Calculated properties

OH-terminated α-cristobalite SiO2(101) bearing 4.9 single Si–OH groups per square nanometer, C atom (in C4H11NSi; bonded to 3 H and C; one of 2 alike) of the adsorbed product of the step O-SiH2(NEt2)* + H → O-SiH(NEt2)* + H2 (earlier: SiH2(NEt2)2 binds at O-H and loses NEt2 as HNEt2), adsorbed at a surface density of 0.61 × 10¹⁴ per cm² / PBEsol ΔSCF on r²SCAN+rVV10 geometries (remark: its lab check passed, but had no case like this; the product may have lower forms) / BE(C 1s) relative to E_vac of the surface prior to adsorption (single-line experimental calibration): 290.32 eV